DFT-r2SCAN predicts that La2Bi4O9 [C2] has a shear elastic modulus of 30 GPa and an elastic modulus of 81 GPa. strained cells' stresses (r2SCAN+rVV10) gives Bi2TeS2 [R3m] a longitudinal elastic stiffness given to AMSET of 62 GPa. r2SCAN+U gives SrMn₂O₃ [P-3m1] an absolute ratio of negative- to positive-Grüneisen mode contributions to thermal expansion at room temperature, calculated with r²SCAN+U of 0.00 % and an α_V/3 (r2SCAN+U, full QHA, 300 K) of 16.2 ppm/°C. DFT-r2SCAN predicts that Mg₂Ni₉Ga₈ [I4/m] has a magnetic moment per atom of 0.00 μ_B/atom. DFT-r2SCAN predicts that SrOs₂O₆ [P-31m] has a maximum local moment m_max of 1.19 μB, a μ_0M_s of 0.00 T and an E(lowest non-FM order) − E(FM) of -249 meV per magnetic atom. HSE06+D3 predicts that HfSe₂S [P2₁/m] has a calculated band-gap energy of 0.89 eV. DFT-HSE06 predicts that FrMgF₃ [Pm-3m] has a calculated band-gap energy of 7.78 eV. DFT-r2SCAN predicts that Ca₃Fe₂O₇ [Cmc2₁] has a volume per atom of 11.3 Å³ per atom. DFT-HSE06 predicts that Li₂InPO₂N₂ [Pmn2₁] has a magnetic moment per atom of 0.00 μ_B/atom. r2SCAN+rVV10 gives Ba₂LaAg₅Se₆ (31-1) [C2/m] a γ_surf of 0.56 J m-2. DFT-r2SCAN predicts that SrSiO₃ (strontium metasilicate) [Pm-3m] has a κ_L along a at room temperature (BTE, r2SCAN) of 17.06 W m⁻¹ K⁻¹, a component of the lattice thermal conductivity tensor along b at room temperature (DFT-r2SCAN, BTE) of 17.06 W m⁻¹ K⁻¹, a lattice thermal conductivity along [001] at room temperature obtained by solving the BTE with r2SCAN force constants of 17.06 W m⁻¹ K⁻¹, a phonon mean free path at which the normalized cumulative κ_L reaches 0.5 (BTE with r2SCAN, T = 300 K) of 31.9 nm, a directionally averaged lattice thermal conductivity κ_l at room temperature for a monoisotopic composition (Peierls–Boltzmann equation, r2SCAN) of 17.17 W m⁻¹ K⁻¹ and a τ_4ph⁻¹/τ_tot⁻¹ for heat-carrying modes (r2SCAN-BTE, T = 300 K) of 5.3 %. r2SCAN+U gives Bi₂NiO₆ [Pbcn] (remark: the magnetic order is undecided) a maximum local moment m_max of 1.70 μB, a μ_0M_s of 0.00 T, a spin polarization ratio at the Fermi energy (absolute value) of 0.00 % and an E(lowest non-FM order) − E(FM) of -6.4 meV per magnetic atom.